[scalar-relativistic r2SCAN] an isolated pair of neutral Mo and Cs atoms, lowest electronic state found, spin-unrestricted: expectation value of S² (0.8 Å apart) = 0.76, expectation value of S² (0.9 Å apart) = 0.77, expectation value of S² (1 Å apart) = 0.76, expectation value of S² (1.1 Å apart) = 0.76, expectation value of S² (1.2 Å apart) = 3.76, expectation value of S² (1.3 Å apart) = 3.76